First-principles data

r2SCAN+rVV10 predicts that Cl₂(ads) on clean Mo(110) (coverage 0.89 per nm², reacted: split into 2 × Cl (on Mo), 1 Cl-Cl bond opened) has a min. d(Cl–Mo), adsorbate Cl to surface Mo of 2.50 Å.